First-principles data

Q: What does MS1 give for ε1-Cu3Ge (space group Pmmn)?
A: The DOS within ~0.2 eV of E_F is 0.270 states/eV per atom.

Task: estimate the r²SCAN+rVV10 result for Ta2V2WMo intermetallic (space group P4mm).
Answer: DOS within ~0.2 eV of E_F 1.036 states/eV per atom

Q: What does HSE06 hybrid DFT give for scandium molybdenum tin nitride (ScMoSnN) (space group P63mc)?
A: The DOS within ~0.2 eV of E_F is 0.259 states/eV per atom.

Q: What does AM05 give for WAu2Ag intermetallic (space group P4/mmm)?
A: The DOS within ~0.2 eV of E_F is 0.562 states/eV per atom and the avg. Fermi velocity v_F is 5.343 10⁵ m/s.